DFT results

When tetragonal barium iron tantalate (space group P4/mmm, no. 123) (uniaxial [110] strain of -4.5%) is calculated with DFT-r2SCAN (remark: not the ground state), the lattice constant a is 3.958 angstrom, the length of lattice vector c is 8.479 angstrom, the crystallographic density D_x is 7.606 g cm⁻³, the average nearest-neighbor distance is 2.131 angstrom, the minimum distance from Ta to its nearest neighbors is 1.978 angstrom and the largest Ta–ligand distance in the first coordination shell is 1.979 angstrom.
We ran DFT-PBE on trigonal BaCaRe2H18 (space group P-3m1, no. 164) (under uniaxial strain of +3.6% in the [0001] direction, other dimensions fixed) and found that its m_h* (harmonic average over directions) is 0.687 m_0, its energy relative to the unstrained structure is 1.822 meV atom⁻¹ and its uniaxial normal stress (compression negative) is 2.723 GPa.
We ran HSE06@PBE on β-sodium disulfide (+1% (0001) biaxial strain) and found that its calculated band gap E_g is 2.35 eV.
When SrTlMnO3 (space group Cmce) is calculated with DFT-r2SCAN, the maximum spin magnetic moment on a single atom is 3.660 μB.